Computed values

According to DFT-r2SCAN, fluorine at the carbon position neighboring a carbon monovacancy in 4H-silicon carbide (P6_3mc) (both on k sites of C, spin moment 0 μB in charge state +1 and 1 μB in charge state 0, metastable in charge state +1) (remark: this method missed its lab check) has a donor level (+1/0) above Ev of 1.56 eV and a donor ionization energy (+1/0) of 1.05 eV. According to PBEsol on r²SCAN geometries, Sc substituting for Zn at an intrinsic stacking fault (ISF) on (111) in zinc sulphide (F-43m) (net charge +1 e) (remark: not checked against measurements) has a dopant segregation energy at the site closest to the fault plane, taken from the side of the polar fault with the lower dopant energy, negative values meaning segregation is favored of -0.053 eV. According to ωB97M-V//r²SCAN+rVV10, the reaction SiCl4 → SiCl3* + Cl* (dissociative adsorption) on clean monoclinic HfO2(-111) (periodic surface cell, 1.31 nm²) (remark: not checked against measurements) has an E_ads before reaction (negative = bound) of -1.92 eV, a reaction energy relative to the separated reactants of -2.78 eV and a reaction energy relative to the separated reactants, product at the best site found of -3.05 eV. At the rev-vdW-DF2 level, the band of the O-C stretch of CH2 bonded to C and O (mixed with the skeletal bend at CH2 bonded to C and O; rock of CH2 bonded to C and O; the lower in wavenumber of 2 such; one mode per cell) at the reacting site after the step O-HfCl3* + glycol → O-HfCl2(OCH2CH2OH)* + HCl (earlier: HfCl4 binds at O-H and loses Cl as HCl) on α-cristobalite SiO2(101) with 4.9 single silanols per nm² (1.6 nm² cell) (remark: not checked against measurements; the product may have lower forms) shows an out-of-plane IR intensity per cell of 6.1 km/mol. According to DFT-r2SCAN, sodium at the aluminum position in Ti2AlN (P6_3/mmc) has a local magnetic moment on Na of 0 μ_B, a V_rel of 7.8 Å³, a closest Na-Ti contact of 2.89 Å and a closest Na-Al contact of 2.99 Å. According to RPBE, diffusion of the interstitial Cl along the Σ7 (21-30) twin boundary in WC-type TaN (remark: not checked against measurements) has a migration activation energy Ea,m parallel to [0001] of 2.57 eV. At the optB88-vdW//rev-vdW-DF2 level, Al(CH3)2 adsorbed on Al-terminated θ-CuAl2(001) precovered with 2.2 Me-amd per nm² (1.83 nm² cell, Me-amd: N,N'-dimethylacetamidinate) (remark: the same calculation in rev-vdW-DF2 missed its lab check on clean surfaces; the layer has a lower arrangement that the search missed; the clean surface's cell may differ in width) shows an E_ads − E_ads(clean surface), positive if weaker of -0.46 eV. At the DFT-r2SCAN level, a Ga atom (bonded to 5 O at 1.89 to 2.10 Å) in amorphous In-Ga oxide (In:Ga = 2:1) (defect-free, quenched sample 3) (remark: such values missed their lab check; a learned potential made the glass) shows a NQCC C_Q for Ga-71 of 24.5 MHz and an EFG asymmetry parameter η of 0.34. According to PBEsol (partly with r²SCAN force constants) + T-matrix and Boltzmann transport, chromium at the indium position in indium phosphide (charge state 0, 3 unpaired spins, defect concentration 1e20 cm⁻³) (remark: the same calculation in r2SCAN missed its lab check; leaves out scattering by the defect's spin or reorientation; rough, as its electronic state depends on the k-points; sensitive to a small gap between the defect's levels) has an average phonon-defect scattering rate at 0.5 THz due to force-constant changes only of 7.3 ns⁻¹, an average phonon-defect scattering rate at 1 THz due to force-constant changes only of 230 ns⁻¹, an average phonon-defect scattering rate at 1.5 THz due to force-constant changes only of 49 ns⁻¹, an average phonon-defect scattering rate at 2 THz due to force-constant changes only of 54 ns⁻¹ and an average phonon-defect scattering rate at 3 THz due to force-constant changes only of 5.6 ns⁻¹. According to r²SCAN + T-matrix, aluminum at the gallium position in indium gallium zinc oxide (R3m) (ordered cell, neutral defect) (remark: not checked against measurements; the real, disordered material conducts heat much less well) has a lowest-lying phonon scattering resonance frequency, phase-shift derived, sharp or broad of 4.9 THz. According to HISS, yttrium at the zirconium position in baddeleyite (zirconium dioxide) (N↑ − N↓ equivalent to 1 μB at q = 0 and 0 μB at q = -1) (remark: the same atoms are lower as another defect; such values missed their lab check) has a vertical emission energy for recombination of a conduction band electron with the defect in charge state 0 of 3.61 eV. According to PBEsol ΔSCF on HSE06 geometries, an O atom (bonded to 2 Hf at 2.08 to 2.22 Å and 1 Zr at 2.11 Å; 4.0 Å from the defect's centre; 4.6 Å into the orthorhombic Hf0.5Zr0.5O2 from the interface) at interstitial H (charge -1; 4.2 Å into the orthorhombic Hf0.5Zr0.5O2 from the interface) in a stack of orthorhombic-phase (100) Hf0.5Zr0.5O2 on top of a-SiO2 (remark: atoms' shifts narrowly missed their lab check; one small model of the interface; the alloy is an ordered stand-in) has an O 1s BE shift vs. the same atom without the defect of -0.18 eV, an initial-state term of ΔEB(O 1s) relative to the same atom in the defect-free model of -0.18 eV and a final-state contribution to the O 1s core-level shift relative to the same atom without the defect of 0.00 eV. According to PBEsol on r²SCAN+rVV10 geometries, anatase TiO2 with 2 Y for Ti and 1 Mo for Ti in 16 formula units (lowest arrangement found, stress-free, space group P1, the ideal anatase cell's axes a ≤ b) (remark: this method missed its lab check) has an electronic contribution to the permittivity along a of 6.20, a relative permittivity at optical frequencies for E ∥ b of 6.10 and an ε∞ along c of 5.66. According to optB88-vdW//rev-vdW-DF2, the surface reaction HCOOH_ads → CHOH_ads + O_ads on Ru(0001) with 2.9 × 10¹⁴ cm⁻² of preadsorbed PF3 (cell cross-section 1.02 nm^2) (remark: the same calculation in rev-vdW-DF2 missed its lab check on clean surfaces' barriers; any barrier to entering the layer is left out) has a saddle-point energy with respect to the gaseous reactant of -0.19 eV. According to r²SCAN ΔSCF on r²SCAN+rVV10 geometries, a Br atom (bonded to 2 La of the surface; accepting an H bond from O) of reacted HBr (split into Br (on La) and H (on O)) on hexagonal La2O3 with a bare (0001) surface (adsorbed at a surface density of 0.83 × 10¹⁴ per cm²) (remark: its lab check passed, but had no case like this; other products may be lower; a little less sure, as it converged slowly) has a Br 3d5/2 core-level binding energy (CLBE, from the surface's pre-adsorption vacuum level, aligned to one measured peak) of 72.87 eV. According to r²SCAN+rVV10, a C atom (bonded to 3 H and C) of intact adsorbed BuSH on uncovered (110) face of tungsten (adsorbed at a surface density of 0.88 × 10¹⁴ per cm²) (remark: at best metastable, as a reacted form is lower) has an internuclear distance of the carbon-hydrogen bond of 1.09 Å, a r(C-C) of 1.52 Å and a height z (z = 0 at the top heavy atom of the adsorbate-free surface) of 4.3 Å. At the ωB97M-V without VV10//ωB97X-D3(BJ) level, gaseous Co(NH2)(cod) (name: amido(1,5-cyclooctadiene)cobalt) shows a permanent dipole moment (PDM) of 2.56 D. According to HISS, a C vacancy near the interface of SiO2 on the polar faces of 4H-SiC (model 3) (3.8 Å into the 4H-SiC from interface 1, the Si face, (0001), of 4H-SiC against SiO2, at a site bonded to 4 Si, Fermi level at the VBM of 4H-SiC, against graphite) (remark: one site in one model; not checked against measurements) has an E_f (q = +2) of 1.59 eV, an E_f (q = +1) of 3.19 eV, an E_f (q = 0) of 4.97 eV, an E_f (q = -1) of 8.08 eV and an E_f (q = -2) of 11.23 eV. At the RPBE on rescaled rev-vdW-DF2 geometries level, Zr in place of one Si atom 0.4 Å below the Sc-terminated ScSi(010) surface (axes c < a < b) (remark: the same calculation in rev-vdW-DF2 missed its lab check on pure metals; not fully relaxed; reference state: run without spin, though it may be magnetic) shows a segregation energy relative to the equivalent site 5.4 Å below the surface (negative if this site is favored) of -0.72 eV. At the r²SCAN on HSE06 geometries level, carbon at the silicon position neighboring magnesium at the silicon position in β-silicon nitride (charge -1, spin 1/2, about C1 symmetry, nucleus: Mg with 4 N at 1.94 to 2.02 Å, part of the defect, 3.24 Å from the atom with the most spin) (remark: the isotropic part lacks core polarization) shows a ²⁵Mg isotropic hyperfine coupling constant of 1.22 MHz and an anisotropic ²⁵Mg hyperfine coupling constant b (A∥ = a + 2b) of -0.11 MHz. According to transition-state theory with Eckart tunneling on PBE0-D3(BJ)//ωB97X-D3(BJ), the gas-phase ligand exchange BBr3 + SiH2Cl2 → BHBr2 + SiHBrCl2 (remark: not checked against measurements) has a log10 of the high-pressure-limit rate constant (cm³ molecule⁻¹ s⁻¹) at 100 °C of -24.2, a log10 of the high-pressure-limit rate constant (cm³ molecule⁻¹ s⁻¹) at 200 °C of -22.3, a log10 of the high-pressure-limit rate constant (cm³ molecule⁻¹ s⁻¹) at 300 °C of -21.0 and a log10 of the high-pressure-limit rate constant (cm³ molecule⁻¹ s⁻¹) at 400 °C of -20.1. At the transition-state theory on RPBE with r²SCAN+rVV10's prefactor level, a single Bi adatom at a square-microfacet (A-type) step on the Cu(111) surface (remark: the same calculation in r2SCAN+rVV10 missed its lab check on barriers; only a scale, as the barrier is under 3 kT) shows a terrace hopping rate per path at 25 °C of 2.2e+11 s⁻¹, a terrace hopping rate per path at 100 °C of 3.1e+11 s⁻¹, a terrace hopping rate per path at 250 °C of 4.4e+11 s⁻¹ and a terrace hopping rate per path at 400 °C of 5.4e+11 s⁻¹. At the rev-vdW-DF2//r²SCAN+rVV10 level, the etch reaction NiF2(s) + pyridine(g) → NiF2(py)(g) (py = pyridine) of NiF2(s) (P42/mnm) (remark: only r2SCAN+rVV10 has a lab check's verdict) shows a ΔE_rxn per atom removed (overall reaction) of 1.19 eV. At the ωB97M-V/SMD//B3LYP-D4 level, the second transition state in the aqueous cleavage of the Hf-O bond of Hf(OH)3-OHf(OH)3 (a cluster model of HfO2) by HF with H3O⁺ (3 further explicit waters, etchant at 1 mol/L, its parts already together, a path on which the metal first binds the new group; at this point: Hf-O breaks) shows a Hf-O WBO (bond to leaving group) of 0.12. According to PBEsol on HSE06 geometries, Al on Ge's site next to Al on Ge's site in rutile GeO2 (P42/mnm) (charge 0, spin 1, about Cs symmetry, nucleus: O with 2 Ge at 1.88 Å and 1 Al at 1.89 Å, 2.65 Å from the atom with the most spin, mean of 2 alike) (remark: not a gapped ground state in this method) has an isotropic ¹⁷O hyperfine constant A_iso of -2.54 MHz, an anisotropic part b of the ¹⁷O hyperfine interaction (A∥ = a_iso + 2b) of -3.94 MHz, an e²qQ/h for ¹⁷O of 6.11 MHz and an atomic spin population (Voronoi partitioning) of 0.060 electrons. According to LAK on r²SCAN geometries, an O atom (bonded to 3 In and 1 Ga; 2.84 Å from the defect) at an O vacancy (charge 0; the missing O was bonded to 3 In and 1 Ga; nearest metals In at 1.7 Å, In at 2.0 Å, Ga at 2.4 Å, In at 2.7 Å and In at 3.6 Å) in a-InGaO (In:Ga = 3:1) (remark: such values missed their lab check; a learned potential made the glass; the sign means little, as η is near 1) has a ¹⁷O quadrupole coupling constant (C_Q) of 2.23 MHz. According to rev-vdW-DF2, the surface reaction Ir(CH2CHCH2)(CH2CHCH)_ads → Ir(CH2CHCH2)_ads + CH2CHCH_ads over Ir(100) has an Ir-C bond length in the transition state (breaking bond) of 2.65 Å, a rigid-slab imaginary frequency at the first-order saddle point, given as a positive number of 198 cm^-1, a net Bader charge on the adsorbate in the activated complex of -0.10 e and a ZPE correction to Ea,fwd of -0.02 eV. According to DFT-r2SCAN, niobium at the tungsten position neighboring a sulfur monovacancy in 2H-tungsten disulfide (2H, expt. lattice, -1 charge state) (remark: such values missed their lab check, which had only other elements) has an initial-state chemical shift of the S 2p binding energy with respect to the defect-free host, averaged over 2 atoms located 3.9 Å from the center of the defect of -0.39 eV and an initial-state chemical shift of the W 4f binding energy with respect to the defect-free host, averaged over 2 atoms located 4.1 Å from the center of the defect of -0.49 eV. At the binary-encounter-Bethe (BEB) theory on G0W0 levels//ωB97X-D3(BJ) level, gaseous BF3(NCMe) (name: (acetonitrile)trifluoroboron) (remark: this method missed its lab check) shows a maximum total EI cross section of 10.8 Å². At the HSE06 on r²SCAN+rVV10 geometries level, monoclinic HfO2 (P21/c) alloyed with Al and V at 6.25% and 6.25% of the metal sites, respectively (fully relaxed, single Hf28Al2V2O64 SQS) (remark: not checked against measurements) shows a highest occupied level relative to that of the polar Pca2_1 phase, aligned at the anions of 0.11 eV and a CBO with respect to the polar Pca21 phase, aligned at the anions of 0.05 eV. According to BEEF-vdW on rescaled rev-vdW-DF2 geometries, Ti in place of one Zr atom 4.6 Å below the Si-terminated ZrSi2(021) surface (axes c < a < b) (remark: the same calculation in rev-vdW-DF2 missed its lab check on pure metals) has an energy to replace one zirconium atom with titanium using the elemental solids as reservoirs of 0.53 eV. According to r²SCAN+rVV10, initially bare GaN(10-10), after adsorbing 4.1 Cl per nm² (0.99 nm² cell) has a modification-induced vacuum level shift, measured against the potential deep inside the slab of 0.92 eV.